Computed values

AlSc$_{3}$Y$_{2}$La$_{2}$O$_{12}$ (P$\bar{4}$) / MACE-MPA-0+D3(BJ) (machine-learned potential) / highest phonon frequency at q = 0 for the cell used in the calculation: 811.8 cm⁻¹
fcc cobalt metal, (001)-oriented surface, 8.8 Å film / PW91 / electronic DOS in a window of about ±0.2 eV centered on the Fermi energy: 1.177 states/eV per atom / degree of spin polarisation around E$_{F}$: -74.32 % / maximum site-projected spin moment: 1.855 μB
ScRu2 (P63/mmc), neutral Ru vacancy (site 1 of 2), 36-atom cell / PBE / average outward movement of the atoms coordinating the defect site: -0.068 Å / largest displacement magnitude among host-lattice atoms: 0.125 Å
C54 titanium digermanide (Fddd), (100)-oriented surface, 5.0 Å film / rev-vdW-DF2 / work function φ: 4.21 eV